Simulation summary

| compound | space group | case | theory | workfunction [eV] |
|---|---|---|---|---|
| Pd7Se2(10-4) surface | P21/c, #14 | - | r²SCAN | 5.00 |
| Ga2NTi6(20-21) surface | P-3m1, #164 | - | r²SCAN | 3.95 |
| Pt3In2 | P63/mmc | (0001) surface | r²SCAN | 4.78 |
| BaCu3Sb2(001) surface | C2/m, #12 | - | r²SCAN | 2.38 |
| NSc6Zr2(24-1) surface | C2/c, #15 | - | r²SCAN | 3.52 |
| Ti5Sb3 | Pnma | (011) surface | r2SCAN+rVV10 | 4.21 |
| ScSnZr2(010) surface | Cmcm, #63 | - | r²SCAN | 3.52 |
| Al2GeU(112) surface | P4/mmm, #123 | - | r²SCAN | 3.55 |